α-quartz SiO2 [P3221], Ir on Si's site, charge -3, spin 1, about C1 symmetry, nucleus: Si with 3 O at 1.66 to 1.68 Å and 1 Ir at 2.23 Å, 2.23 Å from the atom with the most spin
functional: DD-PBE0 on HSE06 geometries
remark: the ground state is unsure
net unpaired spin inside the atomic Voronoi polyhedron: -0.014 electrons

low-density a-InGaZnO4 (ρ = 4.75 g/cm³), In atom (bonded to 5 O at 2.07 to 2.22 Å), defect-free, quenched sample 3
functional: r2SCAN
remark: such values missed their lab check, which had only other elements; a learned potential made the glass
¹¹⁵In nuclear quadrupole coupling constant (C_Q): -205 MHz
quadrupole asymmetry parameter η: 0.61

gas-phase protolysis Ni(CH2CHCH2)Cp + N2H4 → Ni(CH2CHCH2)(NH2NH) + CpH
functional: ωB97X-D3(BJ)
d(Ni-C) for the reacting bond of reactant 1: 2.08 Å
BO_Mayer(Ni–C) of the reacting bond in reactant 1: 1.74
q(Ni) (Hirshfeld, reactant 1): 0.10 e
reacting H-N bond distance in reactant 2: 1.02 Å
Mayer bond order of the reacting H-N bond in the second reactant: 0.99

amorphous Al2O3 with 7.2 OH per 100 Å² of surface, reaction MoOCl4 → MoOCl3* + Cl*, 1.11 nm² cell
functional: r2SCAN+rVV10
remark: one patch of a glass that a learned potential made; the saddle may be that of another motion; the slab has a lower form
d_TS(Mo–O) of the bond formed in the reaction: 2.13 Å
d_TS(Cl–Al) of the bond formed in the reaction: 2.22 Å
d_TS(Mo–Cl) of the bond cleaved in the reaction: 3.95 Å
lower bound on the imaginary frequency of the transition state: 33 1/cm

interstitial O at the (011) TB in C54-type TiSi2, one solute atom per 1.13 nm², with a the shortest axis and c the longest
functional: PBEsol
remark: not checked against measurements
Rice-Wang ΔW_sep per solute, no solute migration to a better surface site after cleavage (< 0 embrittling): -2.95 eV

the gas-phase dissociation HfH2Cl⁺ → HfH2 + Cl⁺
functional: ωB97M-V//ωB97X-D3(BJ)
remark: not checked against measurements; spin-contaminated
ΔE of dissociation at 0 K: 10.98 eV

HfCp(NMe2)3 adsorbed on bare RuAl(110), coverage 1.00 per nm², intact
functional: r2SCAN+rVV10
remark: partly dissociated, with a bond stretched by over 18%; at best metastable, as a reacted form is lower in r2SCAN+rVV10
minimum Hf-Al distance between adsorbate Hf and surface Al: 2.94 Å
minimum Hf-Ru distance between adsorbate Hf and surface Ru: 2.86 Å
minimum N-Ru distance between adsorbate N and surface Ru: 2.22 Å
minimum C-Ru distance between adsorbate C and surface Ru: 2.18 Å
minimum H-Ru distance between adsorbate H and surface Ru: 2.07 Å
largest adsorption-induced change in Hf-C bond length: 2.084 Å

gaseous ZnMeI, name: iodo(methyl)zinc
functional: CCSD(T)//ωB97X-D3(BJ)
remark: not checked against measurements
adiabatic IP: 9.32 eV
adiabatic EA: 0.35 eV

reaction NH3 + Sn(OH)2(CH3)(OSn(OH)2(CH3)) → Sn(OH)2(CH3)(NH2) + Sn(OH)3(CH3) in aqueous solution, undissociated molecules at 1 mol/L in pure water, no explicit solvent
functional: ωB97M-V/SMD//B3LYP-D4
remark: checked against only a few measurements
Gibbs free energy of reaction at 25 °C: 19.4 kJ mol⁻¹
change in electronic energy on reaction: 45.8 kJ mol⁻¹

Cu [Fm-3m, No. 225], Pt on Cu's site at the 1/2⟨110⟩ 60° dislocation, Burgers vector 1/2⟨110⟩, line along ⟨110⟩, glide plane (111), one defect per 7.6 Å of line
functional: PBEsol
nearest-neighbor distance of Pt in the bulk: 2.55 Å
Löwdin partial charge of Pt in bulk material: -0.26 e

gas-phase reaction [BeF2]2 → 2 BeF2
functional: CCSD(T)//PBE0-D3(BJ)
remark: not checked against measurements
Δ_dissH(298 K): 150.0 kJ mol⁻¹

C [Fd-3m], cleavage through a sheet of interstitial H in the (111) plane, 18.24 H per nm² or 1 per primitive cell of the plane, neutral cell, cut between atomic planes 1.54 Å apart
functional: r2SCAN
remark: not checked against measurements; the electronic state may change as the cut opens; the guests by themselves already part the crystal
maximum traction under rigid separation: 0.95 GPa
relative change in maximum cleavage stress compared with the pristine crystal: -99.1 %

gas-phase reaction e + InCl3(PH3) → PH3⁺ + InCl3 + 2e
functional: CCSD(T)//ωB97X-D3(BJ)
remark: not checked against measurements
0 K thermochemical threshold energy: 10.50 eV

4H-SiC [P63mc, No. 186], Ni_i, 4H polytype, neutral, averaged over directions
functional: r2SCAN + T-matrix and Boltzmann transport
remark: this method missed its lab check
defect concentration for a 10% reduction in lattice thermal conductivity at 300 K: 2.4e+18 cm⁻³
defect concentration for a 50% reduction in lattice thermal conductivity at 300 K: 7.4e+19 cm⁻³

the gas-phase dissociative electron attachment e⁻ + B(OEt)3 → B(OEt)2⁻ + OEt
functional: r2SCAN-D4//ωB97X-D3(BJ)
remark: not checked against measurements; a structure keeps a stray imaginary mode
0 K thermochemical threshold energy: 5.09 eV

Ruddlesden-Popper Sr3Ti2O7 with 2 Sr replaced by La and 2 Ti replaced by Sc per 2 formula units, lowest arrangement found, stress-free, space group P-1, the ideal Ruddlesden-Popper cell's axes a ≤ b
functional: PBEsol
remark: the same calculation in r2SCAN+rVV10 missed its lab check
soft-mode frequency along the a axis: 121 1/cm
frequency of the b-polarised soft phonon: 121 1/cm
soft-mode frequency along the c axis: 141 1/cm
relative contribution of the soft mode to the lattice dielectric constant along a: 0.33
relative contribution of the soft mode to the lattice dielectric constant along b: 0.23
proportion of the ionic dielectric response along c arising from the soft phonon: 0.13

beta-Si3N4 [P63/m], Al on Si's site next to a vacancy of N, charge +1, spin 1/2, on the N site with 3 Si at a mean 1.73 Å, about Cs symmetry, nucleus: Al with 3 N at 1.77 Å, part of the defect, 3.46 Å from the atom with the most spin
functional: r2SCAN on HSE06 geometries
remark: this charge is never the stable one; the isotropic part lacks core polarization
²⁷Al isotropic hyperfine coupling constant: 13.5 MHz
axial hyperfine coupling constant b of ²⁷Al with A∥ = a + 2b: 3.72 MHz

Y2Ni12As7 [P-6, No. 174], r2SCAN structure
functional: r2SCAN with spin–orbit coupling + Boltzmann transport with a constant mean free path
remark: not checked against measurements
transverse Lorentz-force magnetoresistance Δρ/ρ (mean over three axes, B × MFP = 100 T nm): 2.2 %
transverse Lorentz-force magnetoresistance Δρ/ρ (mean over three axes, B × MFP = 1000 T nm): 76 %
longitudinal orbital MR ratio [ρ(B) − ρ(0)]/ρ(0) at Bℓ = 100 T nm, three-axis mean: 1.1 %
longitudinal orbital MR ratio [ρ(B) − ρ(0)]/ρ(0) at Bℓ = 1000 T nm, three-axis mean: 22 %

bond-breaking step that turns adsorbed Al(CH3)3Cl into adsorbed Al(CH3)3 plus chlorine adatom on Al/Co-terminated CoAl(110)
functional: optB88-vdW//rev-vdW-DF2
remark: the same calculation in rev-vdW-DF2 missed its lab check; the barrier may be too low, as DFT didn't follow the whole path
energy barrier for the surface reaction from the adsorbed initial state: 0.13 eV

the reaction MoO2Br2* + B* → MoO2Br* + BBr* on Mo(110) precovered with 23.2 B per nm², 1.12 nm² cell
functional: RPBE//rev-vdW-DF2
remark: only an estimate, as no saddle converged
activation energy E_a (reference: reactants adsorbed separately): 0.68 eV

Mo2N [I41/amd, No. 141], randomly placed Si atoms on Mo sites, 12.0 per 100 lattice sites, or 18% of the Mo sites
functional: PBEsol
remark: the perfect host distorts too; even the perfect host changes shape in PBEsol, so it may not keep this structure; a cell changed shape, which a film might not allow
typical nearest-neighbour Si–Si separation: 2.83 Å
typical interatomic distance from silicon to the closest nitrogen atom: 1.86 Å
typical interatomic distance from silicon to the closest molybdenum atom: 2.54 Å
typical nearest-neighbour N–N separation: 2.70 Å
typical interatomic distance from nitrogen to the closest molybdenum atom: 2.08 Å
typical nearest-neighbour Mo–Mo separation: 2.70 Å

Be-doped wurtzite ZnO with Be on 8.33% of cation sites, (0001) film at -2% biaxial strain, one quasi-random Zn44Be4O48 cell
functional: LDA
remark: not checked against measurements
basal-plane static dielectric constant at fixed strain: 8.77
c-axis static dielectric constant, strain-clamped: 9.42

dissociation of H from adsorbed BH2OC(CH3)(CHC(CH3)(O)), leaving BHOC(CH3)(CHC(CH3)(O))* with H* also adsorbed, at Ru(10-15)
functional: rev-vdW-DF2
remark: this method missed its lab check
energy barrier for the surface reaction from the adsorbed initial state: 0.08 eV
TS energy vs. gas-phase reactant: -3.04 eV

NH* dissociation to H* and N* on the Ir(111) surface
functional: harmonic transition-state theory on rev-vdW-DF2
remark: this method missed its lab check on barriers
log10 of the rate constant of the forward reaction in s⁻¹ at 200 °C: 2.1
log10 of the rate constant of the forward reaction in s⁻¹ at 300 °C: 4.1
log10 of the rate constant of the forward reaction in s⁻¹ at 400 °C: 5.5
lg(k_rev/s⁻¹) at 300 °C, site-normalised, unit coverages: 4.6